compound & symmetry & case & theory & remark & result \\
\hline
amorphous SiO₂ with 4.1 OH/nm² & - & reaction (O)2HfCl2* + H2O → (O)2HfCl(OH)* + HCl (co-reactant's ligand exchange; following O-H* + HfCl4 → O-HfCl3* + HCl and then O-H* + O-HfCl3* → (O)2HfCl2* + HCl; the grafted Hf is bonded to two O and one OH of the surface), 1.45 nm² supercell & r2SCAN+rVV10 & one patch of a glass that a learned potential made & r(Hf-O), bond formed, in the product geometry 1.92 Å; r(H-O), bond formed, in the product geometry 0.97 Å \\
Ir(CH2CHCH2)2 adsorbed on Ir(211) & - & - & RPBE//rev-vdW-DF2 & the same calculation in rev-vdW-DF2 missed its lab check & formation energy referenced to solid Ir and gas-phase CH₄ and H₂ 5.30 eV \\
amorphous HfO₂ with 6.7 OH groups/nm² & - & C atom (bonded to 3 H and C; the lower in binding energy of 2 such) of intact adsorbed iPrOH, coverage 0.84 × 10¹⁴ cm⁻² & PBEsol ΔSCF on r2SCAN+rVV10 geometries & its lab check passed, but had no case like this; one small patch, and a learned potential made the glass & carbon 1s ionisation energy referred to the adsorbate-free surface's vacuum level after calibration against a single measured line 289.48 eV \\
the gas-phase dissociative ionization e⁻ + Zr(OMe)4(NH3) → Zr(OMe)4⁺ + NH3 + 2 e⁻ & - & - & ωB97M-V//ωB97X-D3(BJ) & not checked against measurements & thermochemical threshold at 0 K 9.54 eV \\
In–As bond cleavage in In(OH)₂(H₂O)-AsH₂ (a cluster model of InAs) by HF₂⁻ in aqueous solution & - & 3 additional explicit water molecules, 1 M etchant, pathway in which the metal first binds the incoming group & LC-ωPBE-D3(BJ)/SMD//B3LYP-D4 & this method missed its lab check; the change with temperature is unreliable; the metal has fewer neighbors than in many solids, so may react far more easily than its film; the metal may hold too few waters; ωB97M-V's barriers on metals are below measured ones & log10 of the Eyring rate constant per bond (s⁻¹) at 80 °C and 1 M etchant 1.0 \\
BN_ads → B_ads + N_ads on RhAl(110), Al/Rh-terminated & - & - & harmonic transition-state theory on RPBE//rev-vdW-DF2 & - & 200 °C forward rate constant, log10(k/s⁻¹) -6.0; 300 °C forward rate constant, log10(k/s⁻¹) -2.7; 400 °C forward rate constant, log10(k/s⁻¹) -0.3; base-10 logarithm of the per-site reverse rate constant in s⁻¹ at 300 °C and unit coverages 6.1 \\
wurtzite aluminium nitride & P6₃mc, no. 186 & N vacancy, charge +2, spin 1/2, about C3v symmetry, nucleus: Al with 3 N at 1.82 Å, 3.66 Å from the atom with the most spin & HSE06 & - & e²qQ/h of ²⁷Al 28.4 MHz; asymmetry parameter η 0.00; net unpaired spin inside the atomic Voronoi polyhedron 0.075 electrons; Ns↑ − Ns↓ in the atom's PAW sphere -0.001 electrons; l = 1 component of the spin population in the atom's PAW sphere 0.004 electrons; d-orbital spin population in the atom's PAW sphere 0.003 electrons \\
CH₃CH adsorbed on the nitrogen-terminated (101̄1) face of epsilon-phase TaN & - & - & rev-vdW-DF2 & - & minimum adsorbate–surface C–Ta distance 2.14 Å; minimum adsorbate–surface H–Ta distance 2.12 Å; longest C-H bond length in the adsorbate 1.14 Å; internal C-C bond length of the adsorbate 1.54 Å \\
BI₃* → BI₂* + I* on Mo(110) already carrying 23.2 × 10¹⁴ B adatoms/cm² & - & supercell area of 1.12 nm² & rev-vdW-DF2 & this method missed its lab check on clean surfaces' barriers; an adsorbed state may be short-lived & barrier height from the adsorbed reactant to the transition state 0.06 eV \\
bare Co(0001) & - & reaction Hf(NMe2)4 → Hf(NMe2)3* + NMe2* (Hf(NMe2)4 = tetrakis(dimethylamido)hafnium) at a full inhibitor layer of ethanol (bound by EtOH → C2H5O* + ½ H2; 5.4 per nm²), less one molecule per cell,, 1.47 nm² cell & r2SCAN+rVV10 & an unconfirmed saddle; the reference layer relaxed to a lower form & length of the reacting Hf–N bond in the transition-state structure 2.86 Å; length of the reacting N–Co bond in the transition-state structure 2.05 Å \\
dissociation of aqueous [WO(C₆H₆O₇)(OH)₂] into H⁺ and [WO₂(C₆H₆O₇)(OH)]⁻ & - & ligand, in any protonation state: citrate & ωB97M-V/SMD//B3LYP-D4 with 12 explicit outer waters & this method missed its lab check; the method's mean absolute error on like measurements is 1.6 log units & dissociation constant (pKa, 25 °C) 0.0; standard reaction Gibbs energy at 25 °C -0.3 kJ/mol \\
rutile stannic oxide & - & Pd on the Sn site & DD-RSH-CAM & - & zero-phonon line energy E_ZPL for capture of an electron by the defect with charge +1 2.69 eV; dFC (electron capture, initial charge state +1) 1.10 eV; avg. phonon energy (e⁻ capture at q = +1) 51 meV; lower limit of the Huang-Rhys parameter for electron capture at q = +1 21.5; classical barrier for nonradiative electron capture in the +1 charge state 0.57 eV; Eem (radiative e⁻ capture, initial charge +1) 1.59 eV \\
O vacancy occupied by two H in amorphous In-Ga-Zn oxide with In:Ga:Zn = 1:1:2 & - & - & DD-PBE0 & a learned potential made the glass; not checked against measurements & standard deviation of the (+2/0) charge transition level over sites 0.24 eV; site-to-site variation (standard deviation) of the +2/0 level, after any energetically favorable hop at each charge 0.27 eV \\
Mo in place of one Nb atom 4.6 Å below the Nb(110) surface & - & - & rev-vdW-DF2 & this method missed its lab check on pure metals & substitution energy of Mo for Nb relative to bulk Mo and bulk Nb -0.27 eV \\
amorphous In-Ga-Zn-O (In:Ga:Zn = 2:1:2) & - & Zn atom (bonded to 4 O at 1.94 to 2.09 Å), sample 1, generated by quenching, no defect introduced & HSE06 on r2SCAN geometries & such values missed their lab check; a learned potential made the glass & ⁶⁷Zn quadrupole coupling C_Q (eQV_zz/h) 23.4 MHz \\
reaction SiH₂I₂(g) → SiHI₂(g) + H(g) & - & - & CCSD(T)//ωB97X-D3(BJ) & not checked against measurements & bond dissociation energy at 0 K 3.69 eV \\
3C-SiC (F-43m) containing 1.5×10²¹ cm⁻³ of substitutional Ge_C (3.12% of the C sublattice) & - & neutral dopants arranged periodically, fixed undoped r2SCAN cell, without spin-orbit interaction & HSE06 on r2SCAN geometries & not checked against measurements & no. of free carriers per dopant (host conduction or valence band) 0.00; calculated host bandgap before doping 2.223 eV; calculated bandgap from the top of the filled bands to the bottom of the empty bands in the doped cell, on the sampled k-mesh 1.487 eV \\
homogeneous gas-phase protolytic reaction between GaF₃ and HI producing GaF₂I and HF & - & - & ωB97M-V//ωB97X-D3(BJ) & - & molar reaction enthalpy ΔrH at T = 298 K -48.2 kJ/mol; ΔrG(100 °C, 1 bar) -50.4 kJ/mol; ΔrG(200 °C, 1 bar) -51.0 kJ/mol; ΔrG(300 °C, 1 bar) -51.5 kJ/mol; ΔrG(400 °C, 1 bar) -52.0 kJ/mol \\
F-loss channel forming CClBr₂⁻ in DEA to gaseous CFClBr₂ & - & - & PBE0-D3(BJ)//ωB97X-D3(BJ) & not checked against measurements & thermochemical threshold at 0 K 2.23 eV \\
BC(a) → B(a) + C(a) step on the NiSi₂(111) slab terminated by Si & - & - & r2SCAN+rVV10//rev-vdW-DF2 & not checked against measurements & reaction energy at infinite separation of the adsorbed species 2.06 eV \\
methanol adsorbed on clean Rh(111) & - & molecularly adsorbed at 1.01 per nm² & rev-vdW-DF2 & - & shortest O-Rh bond length between adsorbate and surface 2.24 Å \\
amorphous hydrogenated silicon carbonitride (a-SiCN:H) containing 39 at.% hydrogen (Si₃₆N₂₂C₂₈H₅₄ model) & - & reaction Si-CH3 + HF → Si-F + CH4 of one molecule with one Si-CH3 bond, scissile bond of 1.86 Å chosen to give a low-energy transition structure, attacked Si center bearing 2 N and 2 C, departing C bearing 3 H and 1 Si, angled 110°, 111° and 112° from that bond & rev-vdW-DF2 on r2SCAN+rVV10 geometries & the same calculation in r2SCAN+rVV10 missed its lab check on reaction energies; the glass is a bond-switching model & reaction energy ΔE (from the isolated molecule and bare glass, byproduct released as gas, negative if favorable) -1.42 eV \\
the reaction SiHOH* → SiOH* + H* on Ru/Si-terminated CsCl-type RuSi(110) & - & - & harmonic transition-state theory on RPBE//rev-vdW-DF2 & - & 200 °C forward rate constant, log10(k/s⁻¹) 6.8; 300 °C forward rate constant, log10(k/s⁻¹) 7.9; 400 °C forward rate constant, log10(k/s⁻¹) 8.7; base-10 logarithm of the per-site reverse rate constant in s⁻¹ at 300 °C and unit coverages 7.0 \\
isolated neutral Mn–La diatomic system & - & ΔE = E_pair − ΣE_atom, lowest electronic state identified & scalar-relativistic CCSD(T) & not checked against measurements; less sure, as one determinant describes the pair poorly & interatomic potential energy U(r) at r = 1.8 Å 2.182 eV; interatomic potential energy U(r) at r = 2 Å 0.565 eV \\